monoclinic In7GaP6As2 [Pm, #6] by HSE06@PBE → calculated VBM–CBM gap 1.30 eV
trigonal ScGaAlN3 [P3m1, #156] by PET-MAD-S 1.6 (machine-learned potential) → second-order elastic constant C44 125.1 GPa, VRH Poisson's ratio 0.239, longitudinal sound speed in the polycrystalline material 9.076 km s⁻¹, aggregate shear-wave velocity V_S 5.315 km s⁻¹, Debye temperature from elastic wave velocities 824.8 K
tetragonal Ba2ZrPbO6 [P4/mmm, #123] by SevenNet-0 (machine-learned potential) → G_VRH 71.62 GPa, Young's modulus (Voigt–Reuss–Hill average) 179.1 GPa, second-order elastic constant C11 232.9 GPa, second-order elastic constant C12 61.93 GPa, second-order elastic constant C13 63.73 GPa, second-order elastic constant C33 233.1 GPa
Ga2S2Te [I41md], at 4 GPa by PBE+D3 (remark: without LO-TO splitting) → highest phonon wavenumber at q = 0 (without LO–TO splitting) 410 1/cm
tetragonal Mg3S2Se [I-4m2, #119] by GGA-PBE → E_form -1.31 eV per atom
trigonal ordered Sn0.25Si0.75 [P3m1, #156], at 1.5 GPa by r2SCAN+rVV10 → calculated VBM–CBM gap 0.00 eV
orthorhombic cadmium orthovanadate [Pmc2_1, #26] by PBE+U → mean atomic volume 14.8 Å^3/atom
zinc-blende aluminum antimonide, +2.4% biaxial strain in the (111) plane, other dimensions held by GGA-PBEsol → mean nearest-neighbour distance 2.695 angstrom, shortest Al–X distance (X in the first shell) 2.695 angstrom, maximum first-shell bond length around aluminum 2.720 angstrom